DFT results

compound	space group	case	method	remark	result
GaN	F-43m	[110] tensile deformation with full transverse and shear relaxation	RPBE	the same calculation in r2SCAN missed its lab check	ideal tensile strength (first maximum of the true stress) 29.2 GPa
W at the Σ9 (221)[1-10] symmetric tilt grain boundary in bcc Mo	-	Mo-site substitution, solute areal density 1.12 nm⁻²	PBEsol + Landauer transport	the same calculation in r2SCAN missed its lab check on pure metals' clean boundaries; the solute hardly binds there; the solute's site lies off the boundary plane; may not be converged	change in specific resistance relative to the clean grain boundary 0.003 fΩ m²; area-specific resistance 0.849 fΩ m²; mean electron reflectivity 51.3 %; Landauer conductance per unit area 0.6038 ×10¹⁵ S/m²
the aqueous cleavage of the Si-N bond of Si(NH2)3-NH2 (a cluster model of silicon nitride) by HF2⁻	-	6 further explicit waters, etchant at 1 mol/L, an alternative to the lowest path found, associative path	LC-ωPBE-D3(BJ)/SMD//B3LYP-D4	this method missed its lab check; ωB97M-V's Si-N barriers are far below those from measured etch rates	activation free energy at 25 °C (largest rise from the reactants or any earlier minimum) 28.8 kJ mol⁻¹
TaC	Fm-3m	free-standing 0.39 nm thick (111) film, 3 atomic layers, both faces Ta-terminated	r²SCAN	not checked against measurements	formation energy per atom relative to the bulk compound at 0 K (chemical potential of excess atoms taken from tantalum metal) 0.808 eV/atom; excess energy per unit nominal surface area at 0 K with metallic tantalum as the reference for surplus atoms 2.25 J/m^2
the gas-phase ligand exchange InH2Cl + SiH4 → InH3 + SiH3Cl	-	-	transition-state theory with Eckart tunneling on PW6B95-D3(BJ)//ωB97X-D3(BJ)	not checked against measurements	log₁₀[k∞(100 °C)/(cm³ molec⁻¹ s⁻¹)] -23.4; log₁₀[k∞(200 °C)/(cm³ molec⁻¹ s⁻¹)] -21.1; log₁₀[k∞(300 °C)/(cm³ molec⁻¹ s⁻¹)] -19.6; log₁₀[k∞(400 °C)/(cm³ molec⁻¹ s⁻¹)] -18.5
ordered Hf0.5Zr0.5O2	Pc	N(O), O site, 2 Hf + 1 Zr neighbours at a mean 2.11 Å, net moment 0 μB at charge +1 and 1 μB at charge 0	HSE	a lower electronic state was found; one charge is never the lowest (negative U); one vibration describes it poorly; such values missed their lab check	Huang-Rhys parameter for charge state +1, from the relaxed geometry of charge state 0 36; ħω_eff, charge state q = +1, along the +1/0 configuration coordinate 58 meV; ħω_eff, charge state q = 0, along the +1/0 configuration coordinate 37 meV
the reaction CH3CH2I* → C2H5* + I* on Ru(0001) precovered with 9.8 O per nm²	-	1.02 nm² cell	r²SCAN+rVV10//rev-vdW-DF2	not checked against measurements; the layer rearranges into a higher form than its reference, and a lower one may exist	ΔE_rxn (species adsorbed separately) -0.86 eV
solid Ru(C8H10)(acac)2 (C8H10 has SMILES C1=CC2C=CC1CC2)	-	crystalline molecular solid of P21 symmetry, 8 formula units per primitive unit cell	rev-vdW-DF2	-	density 1.597 g/cm^3; unit cell dimension along the unique axis 22.596 Å
monoclinic Ga2O3	-	Mg(Ga)-Zn(Ga) pair, charge -1, spin 1/2, on the Ga site with 4 O at a mean 1.84 Å and the Ga site with 6 O at a mean 2.00 Å, about C1 symmetry, nucleus: Zn with 4 O at 1.89 to 1.99 Å, part of the defect, 1.99 Å from the atom with the most spin	PBEsol on HSE06 geometries	-	eQV_zz/h (⁶⁷Zn) 20.6 MHz; ∫(ρ↑ − ρ↓) dV over the atom's Voronoi cell 0.020 electrons
gas-phase insertion TS for SiBr4 + SiF2 → SiBr3SiBrF2	-	singlet PES	ωB97X-D3(BJ)	-	length of the Si-Br bond being cleaved 2.31 Å; Si-Br Mayer bond order (breaking bond) 0.92; forming Si-Si bond distance 2.55 Å; Mayer bond order of the forming Si-Si bond 0.65; incipient Si–Br bond distance 2.64 Å; Mayer bond order of the incipient Si···Br bond 0.46
zinc-blende GeSi	-	Er on Ge's site, ordered model, charge +1, Er relaxed off the site, no free-carrier scattering, 1e20 defects/cm³	r²SCAN + T-matrix and Boltzmann transport	this method missed its lab check on dopants that give free carriers; the real, disordered material conducts heat much less well; sensitive to a small gap between the defect's levels	relative reduction in κph (300 K) 78 %; 300 K thermal resistivity rise due to defects 28 m K/kW
amorphous In-Zn oxide (In:Zn = 5:1)	-	In atom (bonded to 5 O at 2.05 to 2.39 Å), defect-free, quenched sample 3	HSE06 on r²SCAN geometries	such values missed their lab check, which had only other elements; a learned potential made the glass	C_Q (e²qQ/h) of ¹¹⁵In -349 MHz
gas-phase protolysis SiH(N(CH3)2)3 + HCOOH → Si(N(CH3)2)3(OCHO) + H2	-	-	transition-state theory with Eckart tunneling on r²SCAN-D4//ωB97X-D3(BJ)	the same calculation in ωB97M-V missed its lab check on rates	log₁₀[k∞(100 °C)/(cm³ molec⁻¹ s⁻¹)] -28.7; log₁₀[k∞(200 °C)/(cm³ molec⁻¹ s⁻¹)] -25.9; log₁₀[k∞(300 °C)/(cm³ molec⁻¹ s⁻¹)] -24.1; log₁₀[k∞(400 °C)/(cm³ molec⁻¹ s⁻¹)] -22.8
hydroxylated α-cristobalite SiO2(101) (single silanols, 4.9 OH/nm²)	-	reaction B-O-H* + InMe3 → B-O-InMe2* + CH4 (next cycle's ligand exchange; following O-H* + BCl3 → O-BCl2* + HCl and then O-BCl2* + H2O → O-BCl(OH)* + HCl and then O-BCl(OH)* + H2O → O-B(OH)2* + HCl; the grafted B is bonded to one O of the surface), 1.63 nm² surface cell	HSE06-D3(BJ)//r²SCAN+rVV10	r2SCAN+rVV10 missed its lab check on barriers	Ea (from the adsorbed state) 0.74 eV; energy of the activated complex with the isolated reactants taken as zero -0.14 eV; largest energy rise from any state to any later state along the reaction coordinate, including product desorption 0.74 eV
Ge(111) whose top-layer Ge atoms each carry one H	-	etch step (*Ge)SiH2Cl + H(g) → *Ge• + SiH3Cl(g) (H• breaking the last Si-Ge back bond, from the Si side), surface unit cell of 1.25 nm²	rev-vdW-DF2//r²SCAN+rVV10	not checked against measurements	adsorption energy of the reactant in the initial state, negative when bound -0.04 eV; ΔEr from isolated reactants to desorbed products -1.29 eV; reaction energy from the separated reactants to the adsorbed products, before desorption -1.54 eV; desorption energy of the gaseous reaction product 0.25 eV
dissociation of adsorbed SiCl4 into SiCl3* and Cl* on Si-terminated NiSi2(111) bearing 1.7 PF3 per nm²	-	1.15 nm² surface supercell	RPBE//rev-vdW-DF2	only an estimate, as no saddle converged	transition-state destabilization relative to the clean surface, both energies referenced to the gas (positive = less stable) -0.17 eV
anatase TiO2 (101) (bulk I41/amd, free-standing slab, 6 cation layers)	-	2 × 1 lateral supercell, no passivation, Nd_Ti ×2 and V_O ×1 per 39 Å² cell, dopants in the mid-slab layers	PBEsol on r²SCAN+rVV10 geometries	not checked against measurements	solution energy (taking up hexagonal Nd2O3 and giving off rutile TiO2) 0.735 eV per Nd; magnitude of the doping-induced change in the vacuum-level step 0.40 eV
β-Si3N4 (0001) surface without adsorbates	-	surface Si atom (bonded to 3 N, and to N of the adsorbate; 0.2 Å below the adsorbate-free surface's top heavy atom; one of 2 alike) beside reacted SiH(NMe2)3 (split into C6H18N3Si (on N and Si) and H (on N)), θ = 0.67 nm⁻²	PBEsol ΔSCF on r²SCAN+rVV10 geometries	its lab check passed, but had no case like this; the surface is metastable, as it has a lower form; other products may be lower	Si 2p3/2 binding energy (referenced to the vacuum level of the adsorbate-free surface, calibrated to one measured line) 107.42 eV; XPS chemical shift of Si 2p3/2 from the substrate component 0.70 eV
amorphous In-Ga-Zn-O (In:Ga:Zn = 10:1:1)	-	Zn atom (bonded to 4 O; 2.91 Å from the defect) at interstitial H (charge -1; as a hydroxyl; nearest metals In at 2.7 Å, In at 2.8 Å, Zn at 2.9 Å, In at 3.2 Å and In at 3.3 Å)	HSE06 on r²SCAN geometries	such values missed their lab check; a learned potential made the glass; it may ionize in a larger cell; metals trap two of the electrons, and in HSE06 such forms are almost never as stable as charge +1	⁶⁷Zn quadrupole coupling C_Q (eQV_zz/h) 17.7 MHz
monoclinic HfO2	P21/c	N on O's site next to Zr on Hf's site, charge +2, spin 1/2, on the O site with 3 Hf at a mean 2.08 Å, about C1 symmetry, nucleus: N with 1 O at 1.38 Å, 1 Zr at 2.15 Å and 1 Hf at 2.24 Å, part of the defect and with the most spin	HSE	-	integrated p spin density inside the atomic PAW sphere 0.522 electrons
one Sc atom on free-standing graphene with a divacancy whose 4 rim atoms are replaced by N and O in turn	-	where it lands, in a periodic sheet of 70 atoms	r²SCAN+rVV10	-	work function of the face carrying the atom 3.67 eV
Ni2Si	Pnma	free-standing 0.74 nm thick (010) film, 4 atomic layers, 300 K, current along [100]	PBEsol on rescaled r²SCAN geometries	not checked against measurements	ballistic-limit G/W (chemical potential shift Δμ = -0.2 eV) 4.31 G₀/nm; ballistic-limit G/W (chemical potential shift Δμ = -0.1 eV) 4.46 G₀/nm; ballistic-limit G/W (chemical potential shift Δμ = +0.1 eV) 6.26 G₀/nm; ballistic-limit G/W (chemical potential shift Δμ = +0.2 eV) 7.01 G₀/nm
Mg_Ti in TiSi(210) (Si/Ti-terminated, site depth 0.4 Å)	-	lattice parameters b < c < a	rev-vdW-DF2	-	height of the magnesium atom over the uppermost atoms of the pristine surface -0.10 Å; Mg displacement from the ideal lattice site 0.33 Å; shortest d(Mg–Si) 2.61 Å; partial charge on Mg from Bader analysis 1.46 e; maximum displacement of the host atoms 0.10 Å
CH3O(ads) on CO-precovered Rh(211) with a CO areal density of 9.4 × 10^14 cm⁻²	-	1.07 nm² surface supercell	RPBE//rev-vdW-DF2	the same calculation in rev-vdW-DF2 missed its lab check on clean surfaces	E_f [CH4(g)/H2O(g)/H2(g) reference] 2.20 eV; shift in adsorption energy vs. the clean surface (positive if weaker) 1.10 eV